BaPdGe2 (Pmmn) by DFT (r2SCAN) → ε″ (interband, 3 eV) 11, ε″ (interband, 5 eV) 6.0
Ba6MgZn5 (Cmmm) by DFT (r2SCAN) → ε″ (interband, 0.5 eV) 40, ε″ (interband, 0.75 eV) 30, ε″ (interband, 1 eV) 25, ε″ (interband, 1.25 eV) 16, ε″ (interband, 1.5 eV) 9.8, ε″ (interband, 2 eV) 13
Mg3NiIn intermetallic (C2/m) by DFT (r2SCAN) → ε″ (interband, 0.5 eV) 71, ε″ (interband, 0.75 eV) 54, ε″ (interband, 1 eV) 43, ε″ (interband, 1.25 eV) 38, ε″ (interband, 1.5 eV) 30, ε″ (interband, 2 eV) 19
La2Pt2In intermetallic (P4/mbm) by DFT (r2SCAN) → ε″ (interband, 3 eV) 14, ε″ (interband, 5 eV) 7.7